Calculated properties

Calculations on O interstitial near the amorphous HfO2/amorphous InGaZn4O7 interface (interface 2, 0.1 Å deep in a-InGaZn4O7, charge +2 bonded to 2 O, charge -2 bonded to 1 Ga + 1 Hf + 1 Zn) with TASK (remark: one site in one model; one charge is only metastable; the glass itself may hold the carrier; the same calculation in HSE06 missed its lab check) yield a transition level above valence band of amorphous InGaZn4O7 (+2/+1) of -0.72 eV.
Calculations on F interstitial near the amorphous Al2O3/amorphous InGaZn4O7 interface (distance to interface 1 = 3.7 Å, in a-Al2O3, CN(Al) = 1 at q = +1, CN(Al) = 2 at q = -1) with TASK (remark: one site in one model; one charge is only metastable; the glass itself may hold the carrier; includes a wider rearrangement of the stack; involves a charge at which the stack's own anions bond to each other; the defect moves or rebonds away from this site; its depth differs with its charge; the same calculation in HSE06 missed its lab check) yield a transition level above valence band of amorphous InGaZn4O7 (+1/0) of -0.13 eV and a transition level above valence band of amorphous InGaZn4O7 (+1/-1) of -0.23 eV.